Calculated properties

Compound; Case; Method; Remark; ΔV (electrostatic potential averaged over atomic sites, layer 2 − layer 1, counted from the bottom) [mV]; ΔV (electrostatic potential averaged over atomic sites, layer 3 − layer 2, counted from the bottom) [mV]; ΔV (electrostatic potential averaged over atomic sites, layer 4 − layer 3, counted from the bottom) [mV]; ΔV (electrostatic potential averaged over atomic sites, layer 5 − layer 4, counted from the bottom) [mV]
5-layer stack of H-MoTe2 in AbA BcB CaC BcB AbA stacking; stacking order: bottom → top, anions: uppercase; rev-vdW-DF2 with spin-orbit coupling; not checked against measurements; -49.7; -55.1; 55.1; 49.7